DFT results

(100) cleavage through a layer of substitutional Si on Mo sites in cubic molybdenum (No. 229) (1 Si per 4 primitive in-plane unit cells (planar density 2.52 × 10¹⁴ cm⁻²), electrically neutral cell, fracture plane between layers initially 1.58 Å apart) was studied in DFT (r2SCAN) (remark: r2SCAN probably overstates the clean faces' magnetism), where its maximum local magnetic moment at a rigid opening of 2.2 Å equals 0.60 μB and its largest magnetic moment on any atom after complete rigid separation equals 0.64 μB.
Within RPBE on rescaled r2SCAN geometries, a free-standing [0001] NW (diameter 0.79 nm) of hexagonal titanium (No. 194) (13 atoms/cell) (remark: partly reconstructed from the ideal cut; a lower magnetic state may have been missed) is found to have a highest atom-resolved magnetic moment of 1.23 μB, a minimum local magnetic moment (negative if antiparallel to the largest) of -0.85 μB and a summed site magnetic moments Σm_i per 13-atom cell of 0.97 μB.